Simulation summary

HSE06 run on monoclinic zirconium tantalum tungsten carbide (Zr₂Ta₂WC₅) in Cm, Zr-site Al (site 2 of 2), on 1 of 6 sublattice sites finished: substitution energy = 2.99 eV
LDA run on trigonal tantalum niobium carbide (Ta₇NbC₄) in P3m1, C-site Ge (site 4 of 4), on 1 of 16 sublattice sites (remark: doubtful: it includes the strain energy of another functional's geometry) finished: substitution energy = 4.94 eV
SevenNet-l3i5+D3(BJ) (machine-learned potential) run on LiAlP₂S₆, P-site Pb in a sheet, on 1 of 8 sublattice sites finished: substitution energy = 2.47 eV
PBEsol run on lautite (CuAsS), As-site Sn, on 1 of 16 sublattice sites finished: substitution energy = -0.18 eV
rVV10 run on monoclinic AsSe₂ in C2/m, Se-site Sb (site 3 of 4), on 1 of 24 sublattice sites finished: substitution energy = 0.50 eV
SevenNet-l3i5 (machine-learned potential) run on cubic manganese tin carbide (Mn₃SnC) in Pm3̄m, C-site Cl, on 1 of 7 sublattice sites finished: substitution energy = 1.90 eV
HSE06 run on monoclinic lithium barium zirconium sulfide (Li₂Ba₂ZrS₅) in C2/m, Li-site Zn, on 1 of 6 sublattice sites (remark: doubtful: it includes the strain energy of another functional's geometry) finished: substitution energy = 1.29 eV
r²SCAN+SOC run on rhombohedral yttrium scandium indium nitride (Y₂Sc₃In₂N₇) in R3m, Sc-site Lu (site 3 of 3), on 1 of 9 sublattice sites (remark: doubtful: it includes the strain energy of another functional's geometry) finished: substitution energy = 0.11 eV